CsRbCa₂Bi₂ (space group P4mm), neutral Biᵢ, 24-atom supercell, elemental reference states / r2SCAN+D4 / formation energy 1.2 eV
CoPdP(1 0 0) surface (space group P4/nmm), 8.9-Å-thick slab / PBEsol / density of states within about 0.2 eV of the Fermi level 0.549 states/eV per atom
Mg₂CuGaS₄ (space group I4̄2m), Se_S, 1 out of 16 / SevenNet-0 (machine-learned potential) / substitution energy 0.3 eV
ScHfIr2 (space group P4/mmm), (110) surface, 11.0 Å film / HISS / work function 4.4 eV